Compound  Case  Theory  Remark  Result
pair of neutral Ti and Se atoms in vacuum  lowest-energy electronic solution found, vs. two non-interacting atoms  scalar-relativistic Hartree-Fock  not checked against measurements  pair interaction energy at an interatomic distance of 0.25 Å 8076.6 eV; pair interaction energy at an interatomic distance of 0.3 Å 5263.0 eV; pair interaction energy at an interatomic distance of 0.35 Å 3635.8 eV; pair interaction energy at an interatomic distance of 0.4 Å 2571.5 eV; pair interaction energy at an interatomic distance of 0.45 Å 1792.6 eV; pair interaction energy at an interatomic distance of 0.5 Å 1284.5 eV
pair of neutral Al and Nb atoms in vacuum  lowest-energy electronic solution found, vs. two non-interacting atoms  scalar-relativistic ωB97M-V  not checked against measurements  pair interaction energy at an interatomic distance of 0.2 Å 9910.5 eV; pair interaction energy at an interatomic distance of 0.25 Å 6092.9 eV; pair interaction energy at an interatomic distance of 0.3 Å 3968.9 eV; pair interaction energy at an interatomic distance of 0.35 Å 2729.3 eV; pair interaction energy at an interatomic distance of 0.4 Å 1963.2 eV; pair interaction energy at an interatomic distance of 0.45 Å 1445.6 eV
pair of neutral V and Tl atoms in vacuum  lowest-energy electronic solution found, vs. two non-interacting atoms  scalar-relativistic r²SCAN  not checked against measurements  pair interaction energy at an interatomic distance of 0.7 Å 762.7 eV; pair interaction energy at an interatomic distance of 0.8 Å 452.7 eV; pair interaction energy at an interatomic distance of 0.9 Å 281.2 eV
pair of neutral Te and Ta atoms in vacuum  lowest-energy electronic solution found, vs. two non-interacting atoms  scalar-relativistic PBE0  not checked against measurements  pair interaction energy at an interatomic distance of 0.9 Å 458.7 eV; pair interaction energy at an interatomic distance of 1 Å 293.1 eV
an isolated pair of neutral Ar atoms  lowest electronic state found, relative to the separate atoms  scalar-relativistic Hartree-Fock  the same calculation in r2SCAN missed its lab check on noble gases' repulsion below 80 eV  pair interaction energy at an interatomic distance of 1.6 Å 17.44 eV; pair interaction energy at an interatomic distance of 1.8 Å 9.635 eV; pair interaction energy at an interatomic distance of 2 Å 5.153 eV; pair interaction energy at an interatomic distance of 2.2 Å 2.694 eV; pair interaction energy at an interatomic distance of 2.4 Å 1.385 eV; pair interaction energy at an interatomic distance of 2.6 Å 0.703 eV
pair of neutral Zr and Cd atoms in vacuum  lowest-energy electronic solution found, vs. two non-interacting atoms  scalar-relativistic PBE0  not checked against measurements  pair interaction energy at an interatomic distance of 0.3 Å 11266.4 eV; pair interaction energy at an interatomic distance of 0.35 Å 7737.7 eV; pair interaction energy at an interatomic distance of 0.4 Å 5369.1 eV; pair interaction energy at an interatomic distance of 0.45 Å 3799.0 eV; pair interaction energy at an interatomic distance of 0.5 Å 2780.6 eV; pair interaction energy at an interatomic distance of 0.6 Å 1597.8 eV
pair of neutral B and Re atoms in vacuum  lowest-energy electronic solution found, vs. two non-interacting atoms  scalar-relativistic ωB97M-V  not checked against measurements  pair interaction energy at an interatomic distance of 0.5 Å 583.3 eV; pair interaction energy at an interatomic distance of 0.6 Å 326.6 eV
an isolated pair of neutral Mg and Rh atoms  lowest electronic state found, relative to the separate atoms  scalar-relativistic MP2  not checked against measurements  pair interaction energy at an interatomic distance of 0.5 Å 1041.8 eV; pair interaction energy at an interatomic distance of 0.6 Å 588.1 eV; pair interaction energy at an interatomic distance of 0.7 Å 355.1 eV; pair interaction energy at an interatomic distance of 0.8 Å 222.3 eV; pair interaction energy at an interatomic distance of 0.9 Å 141.4 eV; pair interaction energy at an interatomic distance of 1 Å 89.36 eV
pair of neutral V and Pb atoms in vacuum  lowest-energy electronic solution found, vs. two non-interacting atoms  scalar-relativistic MP2  not checked against measurements; lacks spin-orbit coupling, which matters here  pair interaction energy at an interatomic distance of 1.8 Å 6.780 eV; pair interaction energy at an interatomic distance of 2 Å 1.121 eV; pair interaction energy at an interatomic distance of 2.2 Å 0.122 eV; pair interaction energy at an interatomic distance of 2.4 Å -0.857 eV
pair of neutral Be and Mo atoms in vacuum  lowest-energy electronic solution found, vs. two non-interacting atoms  scalar-relativistic MP2  not checked against measurements  pair interaction energy at an interatomic distance of 1.4 Å 6.409 eV; pair interaction energy at an interatomic distance of 1.5 Å 4.524 eV; pair interaction energy at an interatomic distance of 1.6 Å 3.147 eV; pair interaction energy at an interatomic distance of 1.8 Å 1.331 eV; pair interaction energy at an interatomic distance of 2 Å 0.014 eV; pair interaction energy at an interatomic distance of 2.2 Å -0.506 eV
pair of neutral Kr and In atoms in vacuum  lowest-energy electronic solution found, vs. two non-interacting atoms  scalar-relativistic MP2  not checked against measurements  pair interaction energy at an interatomic distance of 0.9 Å 335.4 eV; pair interaction energy at an interatomic distance of 1 Å 211.6 eV; pair interaction energy at an interatomic distance of 1.1 Å 138.1 eV; pair interaction energy at an interatomic distance of 1.2 Å 92.73 eV; pair interaction energy at an interatomic distance of 1.3 Å 63.54 eV; pair interaction energy at an interatomic distance of 1.4 Å 44.08 eV
pair of neutral Tc and Tl atoms in vacuum  lowest-energy electronic solution found, vs. two non-interacting atoms  scalar-relativistic PBE0  not checked against measurements; lacks spin-orbit coupling, which matters here  pair interaction energy at an interatomic distance of 1.1 Å 183.1 eV; pair interaction energy at an interatomic distance of 1.2 Å 120.6 eV; pair interaction energy at an interatomic distance of 1.3 Å 80.20 eV; pair interaction energy at an interatomic distance of 1.4 Å 53.67 eV; pair interaction energy at an interatomic distance of 1.5 Å 36.10 eV; pair interaction energy at an interatomic distance of 1.6 Å 23.81 eV
pair of neutral Be and Zn atoms in vacuum  lowest-energy electronic solution found, vs. two non-interacting atoms  scalar-relativistic ωB97M-V  not checked against measurements  pair interaction energy at an interatomic distance of 0.8 Å 55.99 eV; pair interaction energy at an interatomic distance of 0.9 Å 36.37 eV; pair interaction energy at an interatomic distance of 1 Å 24.79 eV; pair interaction energy at an interatomic distance of 1.1 Å 17.51 eV; pair interaction energy at an interatomic distance of 1.2 Å 12.68 eV; pair interaction energy at an interatomic distance of 1.3 Å 9.175 eV
pair of neutral Sc and Ni atoms in vacuum  lowest-energy electronic solution found, vs. two non-interacting atoms  scalar-relativistic CCSD(T)  not checked against measurements  pair interaction energy at an interatomic distance of 0.6 Å 547.4 eV; pair interaction energy at an interatomic distance of 0.7 Å 295.3 eV; pair interaction energy at an interatomic distance of 0.8 Å 169.2 eV; pair interaction energy at an interatomic distance of 0.9 Å 101.0 eV; pair interaction energy at an interatomic distance of 1 Å 60.62 eV; pair interaction energy at an interatomic distance of 1.1 Å 35.59 eV
pair of neutral Cd and Ta atoms in vacuum  lowest-energy electronic solution found, vs. two non-interacting atoms  scalar-relativistic CCSD(T)  not checked against measurements; lacks spin-orbit coupling, which matters here  pair interaction energy at an interatomic distance of 1.1 Å 164.1 eV; pair interaction energy at an interatomic distance of 1.2 Å 106.7 eV; pair interaction energy at an interatomic distance of 1.3 Å 70.41 eV; pair interaction energy at an interatomic distance of 1.4 Å 47.00 eV; pair interaction energy at an interatomic distance of 1.5 Å 31.71 eV; pair interaction energy at an interatomic distance of 1.6 Å 21.60 eV
pair of neutral As and La atoms in vacuum  lowest-energy electronic solution found, vs. two non-interacting atoms  scalar-relativistic PBE0  not checked against measurements  pair interaction energy at an interatomic distance of 0.3 Å 10808.8 eV; pair interaction energy at an interatomic distance of 0.35 Å 7337.1 eV; pair interaction energy at an interatomic distance of 0.4 Å 5045.2 eV; pair interaction energy at an interatomic distance of 0.45 Å 3550.4 eV; pair interaction energy at an interatomic distance of 0.5 Å 2587.8 eV; pair interaction energy at an interatomic distance of 0.6 Å 1472.7 eV
pair of neutral Cl and Re atoms in vacuum  lowest-energy electronic solution found, vs. two non-interacting atoms  scalar-relativistic MP2  not checked against measurements; lacks spin-orbit coupling, which matters here  pair interaction energy at an interatomic distance of 1 Å 130.4 eV; pair interaction energy at an interatomic distance of 1.1 Å 81.58 eV; pair interaction energy at an interatomic distance of 1.2 Å 50.77 eV; pair interaction energy at an interatomic distance of 1.3 Å 31.39 eV; pair interaction energy at an interatomic distance of 1.4 Å 19.03 eV; pair interaction energy at an interatomic distance of 1.5 Å 11.08 eV
pair of neutral P and Ni atoms in vacuum  lowest-energy electronic solution found, vs. two non-interacting atoms  scalar-relativistic r²SCAN  not checked against measurements  pair interaction energy at an interatomic distance of 1.1 Å 30.96 eV; pair interaction energy at an interatomic distance of 1.2 Å 18.44 eV; pair interaction energy at an interatomic distance of 1.3 Å 10.49 eV; pair interaction energy at an interatomic distance of 1.4 Å 5.325 eV; pair interaction energy at an interatomic distance of 1.5 Å 1.862 eV; pair interaction energy at an interatomic distance of 1.6 Å -0.290 eV
free pair of neutral technetium atoms  lowest-energy electronic solution found, vs. two non-interacting atoms  scalar-relativistic MP2  not checked against measurements; far from CCSD(T), as second order isn't enough  pair interaction energy at an interatomic distance of 1.4 Å 14.15 eV; pair interaction energy at an interatomic distance of 1.6 Å -3.457 eV; pair interaction energy at an interatomic distance of 1.8 Å -10.86 eV; pair interaction energy at an interatomic distance of 2 Å -12.46 eV
pair of neutral Nb and In atoms in vacuum  lowest-energy electronic solution found, vs. two non-interacting atoms  scalar-relativistic r²SCAN  not checked against measurements  pair interaction energy at an interatomic distance of 0.8 Å 583.0 eV; pair interaction energy at an interatomic distance of 0.9 Å 355.9 eV; pair interaction energy at an interatomic distance of 1 Å 226.4 eV; pair interaction energy at an interatomic distance of 1.1 Å 148.8 eV; pair interaction energy at an interatomic distance of 1.2 Å 99.84 eV; pair interaction energy at an interatomic distance of 1.3 Å 67.43 eV
pair of neutral Mn and Sr atoms in vacuum  lowest-energy electronic solution found, vs. two non-interacting atoms  scalar-relativistic r²SCAN  not checked against measurements  pair interaction energy at an interatomic distance of 0.6 Å 887.8 eV; pair interaction energy at an interatomic distance of 0.7 Å 523.4 eV; pair interaction energy at an interatomic distance of 0.8 Å 305.8 eV; pair interaction energy at an interatomic distance of 0.9 Å 181.5 eV; pair interaction energy at an interatomic distance of 1 Å 112.4 eV; pair interaction energy at an interatomic distance of 1.1 Å 70.40 eV
pair of neutral Ne and Cl atoms in vacuum  lowest-energy electronic solution found, vs. two non-interacting atoms  scalar-relativistic ωB97M-V  not checked against measurements  pair interaction energy at an interatomic distance of 0.9 Å 57.05 eV; pair interaction energy at an interatomic distance of 1 Å 36.93 eV; pair interaction energy at an interatomic distance of 1.1 Å 24.99 eV; pair interaction energy at an interatomic distance of 1.2 Å 17.54 eV; pair interaction energy at an interatomic distance of 1.3 Å 12.53 eV; pair interaction energy at an interatomic distance of 1.4 Å 8.922 eV
an isolated pair of neutral C and Cu atoms  lowest electronic state found, relative to the separate atoms  scalar-relativistic ωB97M-V  not checked against measurements  pair interaction energy at an interatomic distance of 1.5 Å -1.206 eV
an isolated pair of neutral Xe and W atoms  lowest electronic state found, relative to the separate atoms  scalar-relativistic ωB97M-V  not checked against measurements  pair interaction energy at an interatomic distance of 0.4 Å 8534.0 eV; pair interaction energy at an interatomic distance of 0.45 Å 5909.2 eV; pair interaction energy at an interatomic distance of 0.5 Å 4232.1 eV; pair interaction energy at an interatomic distance of 0.6 Å 2331.5 eV; pair interaction energy at an interatomic distance of 0.7 Å 1342.8 eV; pair interaction energy at an interatomic distance of 0.8 Å 799.8 eV
pair of neutral F and Cd atoms in vacuum  lowest-energy electronic solution found, vs. two non-interacting atoms  scalar-relativistic ωB97M-V  not checked against measurements  pair interaction energy at an interatomic distance of 1.1 Å 41.48 eV; pair interaction energy at an interatomic distance of 1.2 Å 24.54 eV; pair interaction energy at an interatomic distance of 1.3 Å 13.66 eV; pair interaction energy at an interatomic distance of 1.4 Å 6.785 eV; pair interaction energy at an interatomic distance of 1.5 Å 2.545 eV; pair interaction energy at an interatomic distance of 1.6 Å 0.001 eV
pair of neutral Sb and Xe atoms in vacuum  lowest-energy electronic solution found, vs. two non-interacting atoms  scalar-relativistic LDA  not checked against measurements  pair interaction energy at an interatomic distance of 0.35 Å 9871.9 eV; pair interaction energy at an interatomic distance of 0.4 Å 6923.5 eV; pair interaction energy at an interatomic distance of 0.45 Å 4983.9 eV; pair interaction energy at an interatomic distance of 0.5 Å 3680.6 eV; pair interaction energy at an interatomic distance of 0.6 Å 2060.4 eV; pair interaction energy at an interatomic distance of 0.7 Å 1224.2 eV
pair of neutral N and Na atoms in vacuum  lowest-energy electronic solution found, vs. two non-interacting atoms  scalar-relativistic MP2  not checked against measurements  pair interaction energy at an interatomic distance of 0.07 Å 10038.1 eV; pair interaction energy at an interatomic distance of 0.1 Å 5971.3 eV; pair interaction energy at an interatomic distance of 0.125 Å 4188.0 eV; pair interaction energy at an interatomic distance of 0.15 Å 3081.2 eV; pair interaction energy at an interatomic distance of 0.2 Å 1859.4 eV; pair interaction energy at an interatomic distance of 0.25 Å 1230.1 eV
an isolated pair of neutral Ru and Ir atoms  lowest electronic state found, relative to the separate atoms  scalar-relativistic LDA  not checked against measurements; lacks spin-orbit coupling, which matters here  pair interaction energy at an interatomic distance of 1.8 Å -3.517 eV; pair interaction energy at an interatomic distance of 2 Å -5.719 eV
an isolated pair of neutral Ar and Se atoms  lowest electronic state found, relative to the separate atoms  scalar-relativistic CCSD(T)  not checked against measurements  pair interaction energy at an interatomic distance of 1.5 Å 14.22 eV; pair interaction energy at an interatomic distance of 1.6 Å 9.458 eV; pair interaction energy at an interatomic distance of 1.8 Å 4.391 eV; pair interaction energy at an interatomic distance of 2 Å 2.320 eV; pair interaction energy at an interatomic distance of 2.2 Å 1.523 eV; pair interaction energy at an interatomic distance of 2.4 Å 1.153 eV
pair of neutral O and Pb atoms in vacuum  lowest-energy electronic solution found, vs. two non-interacting atoms  scalar-relativistic Hartree-Fock  not checked against measurements; lacks spin-orbit coupling, which matters here  pair interaction energy at an interatomic distance of 1.5 Å 4.376 eV; pair interaction energy at an interatomic distance of 1.6 Å 1.381 eV; pair interaction energy at an interatomic distance of 1.8 Å -0.838 eV
pair of neutral Cl and Ni atoms in vacuum  lowest-energy electronic solution found, vs. two non-interacting atoms  scalar-relativistic r²SCAN  not checked against measurements  pair interaction energy at an interatomic distance of 0.5 Å 910.2 eV; pair interaction energy at an interatomic distance of 0.6 Å 510.0 eV; pair interaction energy at an interatomic distance of 0.7 Å 277.1 eV; pair interaction energy at an interatomic distance of 0.8 Å 155.8 eV; pair interaction energy at an interatomic distance of 0.9 Å 91.89 eV; pair interaction energy at an interatomic distance of 1 Å 56.38 eV
pair of neutral Kr and Mo atoms in vacuum  lowest-energy electronic solution found, vs. two non-interacting atoms  scalar-relativistic LDA  not checked against measurements  pair interaction energy at an interatomic distance of 2.2 Å 1.623 eV; pair interaction energy at an interatomic distance of 2.4 Å 0.661 eV; pair interaction energy at an interatomic distance of 2.6 Å 0.222 eV; pair interaction energy at an interatomic distance of 2.8 Å 0.028 eV; pair interaction energy at an interatomic distance of 3 Å -0.054 eV; pair interaction energy at an interatomic distance of 3.25 Å -0.087 eV